First-principles data

r²SCAN+rVV10 predicts that one HF molecule in amorphous-phase SiO2 (energetically preferred site in one glass model, centered 2.63 Å from the nearest atom of the unperturbed network, closest approach H–O at 1.73 Å, guest at rest) (remark: a learned potential made the glass) has an ω_harm of the guest (highest mode, fixed host) of 3660 cm^-1, a 2nd highest guest harmonic frequency in the frozen-host approximation of 710 cm^-1, a guest harm. vib. freq. (3rd highest, glass fixed) of 540 cm^-1, a harmonic wavenumber ν̃ of the 4th highest guest mode in a rigid glass matrix of 170 cm^-1, a harmonic wavenumber ν̃ of the 5th highest guest mode in a rigid glass matrix of 100 cm^-1 and a harmonic wavenumber ν̃ of the 6th highest guest mode in a rigid glass matrix of 70 cm^-1.